* breaking of the Si-O bond of Si(OH)3-OH with HF as the aqueous etchant, 2 further explicit waters, etchant at 1 mol/L, associative path: ωB97M-V/C-PCM//B3LYP-D4 (remark: this method missed its lab check) Gibbs energy of the reactant complex relative to the separated reactants (25 °C) 25.5 kJ/mol, Gibbs energy of the first transition state relative to the separated reactants (Si-F forms and 2 H transfers, 25 °C) 77.1 kJ/mol, Gibbs energy of the first intermediate relative to the separated reactants (adduct, 25 °C) 63.8 kJ/mol, Gibbs energy of the second intermediate relative to the separated reactants (adduct, 25 °C) 25.4 kJ/mol, Gibbs energy of the third transition state relative to the separated reactants (Si-O breaks, 25 °C) 26.7 kJ/mol, Gibbs energy of the product complex relative to the separated reactants (25 °C) -2.7 kJ/mol
* thermal-mode ALD Mo on Mo(321) (precursor: Mo(CO)6, co-reactant: HCOOH), doses: 10 Pa for 2 s then 100 Pa for 10 s, with 5 s purges: a mean-field microkinetic model on RPBE//rev-vdW-DF2 (worse than guessing on published processes) (remark: this model missed its lab check; every site acts as a step edge in the model; the model has no sink for the precursor's carbon, so any that stays limits growth; saturation is unsure, as dense layers rebuild the surface; unlimited, CVD-like growth from an endless supply of gas, with solid C favoured; the precursor alone deposits more if its residues can form a compound) net Mo growth per cycle (100 °C) 1.9 atoms/nm², net Mo growth per cycle (200 °C) 6.1 atoms/nm²
* amorphous SiO2 with 4.1 OH per 100 Å² of surface, reaction [C7H17NO2Si]H* + Ru(EtCp)2 → [C7H17NO2Si]Ru(EtCp)* + EtCpH (Ru(EtCp)2 = bis(ethylcyclopentadienyl)ruthenium) at a full inhibitor layer of (3-aminopropyl)triethoxysilane (bound by APTES + H* → SiC7H18NO2* + C2H6O; 1.4 per nm²), 1.45 nm² cell: optB88-vdW//r2SCAN+rVV10 (remark: not checked against measurements; an unconfirmed saddle; one patch of a glass that a learned potential made; the slab has a lower form) transition-state energy (relative to the separated reactants) 1.28 eV, activation barrier (from the adsorbed state) 2.41 eV
* neutral loss of OH on electron ionization of gaseous HfCl(OH)2 (products: HfCl(OH)⁺ + OH + 2 e⁻): PBE0-D3(BJ)//ωB97X-D3(BJ) (remark: not checked against measurements) thermochemical threshold energy at 0 K 12.47 eV
* cation-terminated In0.5Ga0.5As(001) capped with Al2O3, O atom (bonded to 2 Al at 1.78 to 1.90 Å and 1 In at 2.05 Å; 4.7 Å from the defect's centre; 1.4 Å into the amorphous Al2O3 from the interface) at an O vacancy (charge 0; 4.5 Å into the amorphous Al2O3 from the interface) in a stack: HSE06 ΔSCF (remark: atoms' shifts narrowly missed their lab check; one small model of the interface; the alloy is an ordered stand-in) core-level O 1s binding-energy shift (relative to the same atom without the defect) -0.04 eV
* decomposition of surface-bound AlH(CH3)2Br to surface-bound AlH(CH3)Br and CH3 on aluminum-terminated Al3Ti(110): RPBE//rev-vdW-DF2 (remark: the saddle is mainly another motion than the bond's breaking) activation barrier from the adsorbed reactant 0.25 eV
* hydrogenated amorphous silicon, with 10% H (modelled as H12Si108), one HF molecule, at one cell's lowest site, centred 2.89 Å from the nearest atom of the undisturbed glass, closest contact H to Si 2.28 Å, at rest: r2SCAN+rVV10 (remark: a learned potential made the glass; for the intact gas, which may also react with the glass) harmonic wavenumber of the guest with the glass held still (highest mode) 3270 cm-1, harmonic wavenumber of the guest with the glass held still (2nd highest mode) 460 cm-1, harmonic wavenumber of the guest with the glass held still (3rd highest mode) 390 cm-1, harmonic wavenumber of the guest with the glass held still (4th highest mode) 210 cm-1, harmonic wavenumber of the guest with the glass held still (5th highest mode) 120 cm-1, harmonic wavenumber of the guest with the glass held still (6th highest mode) 80 cm-1
* Al–W pair (neutral atoms, isolated), lowest electronic state found, relative to the separate atoms: scalar-relativistic LDA (remark: not checked against measurements) interaction energy (0.6 Å apart) 749.8 eV, interaction energy (0.7 Å apart) 438.7 eV, interaction energy (0.8 Å apart) 272.4 eV
* Si(100)-(2×1) with two H atoms per dimer, one at each end, surface Si atom (bonded to H and 2 Si, and to Cl of the adsorbate; level with the adsorbate-free surface's top heavy atom) beside reacted GaCl3 (inserted into a surface Si-Si bond), coverage 0.85 per nm²: r2SCAN ΔSCF on r2SCAN+rVV10 geometries (remark: its lab check passed, but had no case like this; other products may be lower) core-level Si 2p3/2 binding energy (from the vacuum level of the adsorbate-free surface, calibrated to one measured line) 105.20 eV, core-level Si 2p3/2 binding-energy shift (relative to the substrate's own line) 1.35 eV, initial-state part of the Si 2p3/2 shift (relative to the substrate's own line) 0.93 eV, final-state (screening) part of the Si 2p3/2 shift (relative to the substrate's own line) 0.42 eV
* the gas-phase reaction AlEt3(SMe2) → AlEt3 + Me2S: a collision-limit estimate on PBE0-D3(BJ) (remark: not checked against measurements) log10 of an upper bound on the high-pressure rate constant in s⁻¹ (200 °C) 9.9, log10 of an upper bound on the high-pressure rate constant in s⁻¹ (300 °C) 11.3, log10 of an upper bound on the high-pressure rate constant in s⁻¹ (400 °C) 12.3
* bixbyite indium(III) oxide (Ia-3), cobalt at the indium position, charge 0, spin 2, on the In site with 6 O at a mean 2.18 Å, about S6 symmetry, nucleus: In with 6 O at 2.13 to 2.24 Å, 3.81 Å from the atom with the most spin, mean of 6 alike: r2SCAN on HSE06 geometries (remark: the isotropic part lacks core polarization) isotropic ¹¹⁵In hyperfine coupling a -1.44 MHz, axial ¹¹⁵In hyperfine coupling b (A∥ = a + 2b) 0.75 MHz
* cluster of 6 Rh atoms on the clean β-Si3N4(0001) surface, unreacted with the surface: r2SCAN+rVV10 (remark: this method missed its lab check; a larger cell may hold a lower, longer shape; rests on an intact structure that is metastable against reacting with the surface; the program warned about an electronic state; the surface is metastable, as it has a lower form) energy of the heaped or upright form less the flat-lying form 1.16 eV
* the gas-phase dissociative electron attachment e⁻ + Ga(SMe)3 → Ga(SMe)2 + SMe⁻: B2GP-PLYP-D3(BJ)//ωB97X-D3(BJ) (remark: not checked against measurements) thermochemical threshold energy at 0 K 1.63 eV
* the gas-phase dissociation HfHF2 → HfHF + F: r2SCAN-D4//ωB97X-D3(BJ) (remark: not checked against measurements) bond dissociation energy at 0 K 7.17 eV
* gaseous IrOCl3⁻, doublet, anion of: trichlorooxoiridium: ωB97X-D3(BJ) (remark: a ground state's spin is unsure) lowest Hirshfeld spin population on one Cl atom -0.01, highest Hirshfeld spin population on one Cl atom 0.04
* MoCl2Br + Br⁻ channel of DEA to gaseous MoCl2Br2: r2SCAN-D4//ωB97X-D3(BJ) (remark: not checked against measurements) thermochemical threshold energy at 0 K -0.23 eV
* Ti6Si2B (P-62m), r2SCAN structure: r2SCAN ballistic conductance per area (across the (0001) plane) 0.714 ×10¹⁵ S/m², ballistic conductance per area (across the (10-10) plane) 0.240 ×10¹⁵ S/m², ballistic conductance per area (across the (11-20) plane) 0.250 ×10¹⁵ S/m², ballistic conductance per area (across the (10-11) plane) 0.627 ×10¹⁵ S/m²
* clean Ru(0001) surface, reaction [C4H9S]* + RuCpEt(CO)2 → [C4H9S]Ru(C5H5)Et(CO)* + CO (RuCpEt(CO)2 = dicarbonyl(cyclopentadienyl)(ethyl)ruthenium) at a full inhibitor layer of butanethiol (bound by BuSH → C4H9S* + ½ H2; 5.7 per nm²), less one molecule per cell,, 1.57 nm² cell: r2SCAN+rVV10 (remark: not checked against measurements; from a constrained structure, not a true saddle) transition-state energy (relative to the separated reactants) 2.06 eV, activation barrier (from the adsorbed state) 2.66 eV
* aqueous conversion of [Fe(C3H4N2)(H2O)5]²⁺ (octahedral, quintet, ligand bound by 1 ring N, protonated at ring N) to [Fe(C3H4N2)(H2O)4]²⁺ (trigonal bipyramidal, quintet, ligand bound by 1 ring N, protonated at ring N), balanced by liquid water; ligand, in any protonation state: pyrazole: r2SCAN-D4/SMD//B3LYP-D4 with no outer waters (remark: not checked against measurements) standard Gibbs energy change at 25 °C 13.5 kJ/mol
* Hf0.5Zr0.5O2 in the tetragonal P42/nmc phase with 6.25% germanium substitution on the cation sublattice, clamped to the polar phase's (111) plane at -3% biaxial strain, in its own lowest orientation, one quasi-random Hf15Zr15Ge2O64 cell: r2SCAN+rVV10 (remark: the tetragonal cell is distorted, and is tetragonal only on average) effective coordination number of Ge 4.0, mean bond length of Ge 1.784 Å, effective coordination number of Hf 6.2, mean bond length of Hf 2.112 Å, effective coordination number of Zr 6.6, mean bond length of Zr 2.136 Å
* the gas-phase dissociative ionization e⁻ + MnMe(CO) → MnMe + CO⁺ + 2 e⁻: r2SCAN-D4//ωB97X-D3(BJ) (remark: not checked against measurements; a structure keeps a stray imaginary mode; a ground state's spin is unsure) thermochemical threshold energy at 0 K 15.00 eV
* bare NiAl(110), surface Al atom (bonded to 6 Ni and 2 Al, and to Cl of the adsorbate; 0.2 Å above the adsorbate-free surface's top heavy atom; one of 2 alike) beside intact adsorbed InCl3, coverage 1.08 per nm²: r2SCAN+rVV10 shortest bond length Al-Ni 2.50 Å, longest bond length Al-Ni 2.68 Å, shortest bond length Al-Al 2.89 Å, longest bond length Al-Al 2.91 Å, bond length Al-Cl (to the adsorbate) 2.32 Å
* 2H-aluminum nitride, carbon at the nitrogen position, neutral, 1 unpaired electron, 1e20 defects/cm³: PBEsol (partly with r2SCAN force constants) + T-matrix and Boltzmann transport (remark: the same calculation in r2SCAN missed its lab check; leaves out scattering by the defect's spin or reorientation; from a small supercell, whose images affect the defect strongly; rough, as a distortion around the defect is nearly unstable; the force constants are rough; sensitive to a small gap between the defect's levels) mean phonon-defect scattering rate from the mass change alone (2 THz) 0.00070 ns⁻¹, mean phonon-defect scattering rate from the mass change alone (3 THz) 0.0035 ns⁻¹, mean phonon-defect scattering rate from the mass change alone (4 THz) 0.011 ns⁻¹, mean phonon-defect scattering rate from the mass change alone (6 THz) 0.066 ns⁻¹, mean phonon-defect scattering rate from the mass change alone (8 THz) 0.25 ns⁻¹, mean phonon-defect scattering rate from the mass change alone (12 THz) 0.16 ns⁻¹
* scandium trialuminide (Pm-3m), ruthenium at the scandium position, rich limits set by the pure elements or spontaneous vacancies, ignoring other compounds: r2SCAN (remark: not checked against measurements) solution energy (Al-rich, Ru from bulk Ru) -0.41 eV, solution energy (Sc-rich, Ru from bulk Ru) 1.55 eV
* amorphous gallium-zinc oxide (1:5 Ga:Zn), Zn atom (neighbours O at 1.91, 1.95 and 2.01 Å; H at 1.66 Å; nearest metal Ga at 2.76 Å; 1.5 Å from the defect) at an O vacancy holding one H (charge +1; as H on metal; the missing O was bonded to 1 Ga and 3 Zn; nearest metals Zn at 1.5 Å, Zn at 2.1 Å, Zn at 2.1 Å, Ga at 2.4 Å and Zn at 3.4 Å): r2SCAN ΔSCF (remark: not checked against measurements; a learned potential made the glass; without the cell's charged background, about 0.2 eV higher per unit of positive charge) core-level Zn 2p binding-energy shift (relative to its element's mean in the defect-free film) 0.70 eV
* breaking of the Ge-Sn bond in a cluster model of GeSn, GeH3-SnH3, on reaction with HF2⁻ in the aqueous phase, 3 further explicit waters, etchant at 1 mol/L, direct path with no adduct: ωB97M-V/SMD//B3LYP-D4 (remark: this method missed its lab check) gas-phase electronic part of the Gibbs energy barrier at 25 °C 19.1 kJ/mol, continuum solvation part of the Gibbs energy barrier at 25 °C 62.2 kJ/mol, zero-point part of the Gibbs energy barrier at 25 °C -3.0 kJ/mol, thermal enthalpy part of the Gibbs energy barrier at 25 °C 3.0 kJ/mol, entropic (-TΔS) part of the Gibbs energy barrier at 25 °C 42.6 kJ/mol
* amorphous phase of In-Ga-Zn-O with 4:2:3 cation stoichiometry, O atom (bonded to 1 In, 1 Ga and 1 Zn; 3.95 Å from the defect) at an O vacancy (charge 0; the missing O was bonded to 3 In and 1 Zn; nearest metals Zn at 1.8 Å, In at 2.1 Å, In at 2.6 Å, In at 2.7 Å and Ga at 3.1 Å): LAK on r2SCAN geometries (remark: such values missed their lab check; a learned potential made the glass) quadrupole coupling C_Q of ¹⁷O 4.01 MHz
* W-for-Hf substitution at the (010)-plane 180° ferroelectric domain wall in o-phase (Pca2_1) HfO2, with the tetragonal pattern reversed and the polar layers in register, which is locally Pbca, charge +2, defect at (0, 0, 0) of the non-polar parent's cell, one defect per 53 Å² of wall, wall moving with oxygen crossing the cation plane: r2SCAN on r2SCAN+rVV10 geometries (remark: not checked against measurements; uncorrected for its images' field, which can attract the wall) barrier for the wall to step through the defect (easier direction) 0.973 eV, barrier for the wall to step through the defect (harder direction) 1.015 eV, highest overall climb for the wall to pass the defect (easier direction) 1.193 eV, highest overall climb for the wall to pass the defect (harder direction) 1.195 eV
* decomposition of surface-bound IrF3 to surface-bound IrF2 and fluorine adatom on Ir(111): optB88-vdW//rev-vdW-DF2 (remark: this method puts whole depositions too far uphill) reaction energy (each species adsorbed separately) 0.26 eV
* nickel disilicide (Fm-3m), free-standing [100] NW (diameter 1.66 nm), 90 atoms per repeat, as Ni30Si60: r2SCAN (remark: not checked against measurements) excess energy over the bulk crystal (0 K) 0.280 eV/atom, excess energy per nominal surface area (0 K) 1.43 J/m²
* Σ5 (210)[001] symmetric tilt grain boundary in rock-salt TaC: PBEsol + spin-orbit coupling + Landauer transport (remark: the same calculation in r2SCAN missed its lab check on pure metals' clean boundaries) specific resistance 2.29 fΩ m², mean electron reflection probability 70.4 %, Landauer conductance per area 0.3072 ×10¹⁵ S/m²
* dissociative (e,2e) ionization of gas-phase SnF4(C2H4) to C2H4⁺ and neutral SnF4: B2GP-PLYP-D3(BJ)//ωB97X-D3(BJ) (remark: not checked against measurements) thermochemical threshold energy at 0 K 10.63 eV